formula & symmetry & case & method & remark & surface energy [J/m²] \\
\hline
CsGeBiBr$_6$ & P312 & (11$\bar{2}$0)-oriented surface, 7.3 Å thick layer & WC & doubtful: it includes the strain energy of another functional's geometry & 0.12 \\
Pd$_2$Au$_5$Ag$_2$ & C2/m & (100)-oriented surface, 8.5 Å thick layer & PET-OMAD-S (machine-learned potential) & - & 1.45 \\
Bi$_3$AsSe$_2$ & C2/c & (010)-oriented surface, 6.9 Å thick layer & PET-OMat-S (machine-learned potential) & - & 0.44 \\
Sc$_4$GeO$_8$ & C2/m & (100)-oriented surface, 5.0 Å thick layer & HSE & - & 1.10 \\
In$_2$S$_3$ & Imm2 & (110)-oriented surface, 11.2 Å thick layer & HSE & - & 0.38 \\
MnSi$_2$ & I4/mmm & (001)-oriented surface, 14.6 Å thick layer & SevenNet-0 (machine-learned potential) & - & 1.34 \\
W$_2$TiSiC$_4$ & P3m1 & (11$\bar{2}$0)-oriented surface, 8.0 Å thick layer & PET-MAD-S 1.6 (machine-learned potential) & - & 2.13 \\
Al$_4$PAsSb$_2$ & Cm & (010)-oriented surface, 4.1 Å thick layer & HSE & - & 0.56 \\
Ti$_2$Ni & I4/mmm & (101)-oriented surface, 14.2 Å thick layer & GGA-PBEsol & - & 2.48 \\
ErCrO$_3$ & Pnma & (100)-oriented surface, 5.5 Å thick layer & MACE-MPA-0 (machine-learned potential) & - & 1.51 \\
FeAl & Imma & (010)-oriented surface, 8.0 Å thick layer & HSE & doubtful: it includes the strain energy of another functional's geometry & 1.66 \\
CaPb$_2$Te$_3$ & P$\bar{3}$m1 & (10$\bar{1}$0)-oriented surface, 11.8 Å thick layer & r²SCAN & - & 0.48 \\
CrWCN & P3m1 & (11$\bar{2}$0)-oriented surface, 8.4 Å thick layer & optB86b-vdW & doubtful: it includes the strain energy of another functional's geometry & 3.43 \\
Pb$_3$SeTe$_2$ & C2/c & (010)-oriented surface, 13.4 Å thick layer & DFT-LDA & doubtful: it includes the strain energy of another functional's geometry & 0.43 \\
Ca2AuBi & Fm-3m & (110) surface, 7.9 Å film & HSE & doubtful: it includes the strain energy of another functional's geometry & 0.57 \\
LaLuO$_3$ & R$\bar{3}$ & (10$\bar{1}$1)-oriented surface, 9.6 Å thick layer & HSE & - & 1.28 \\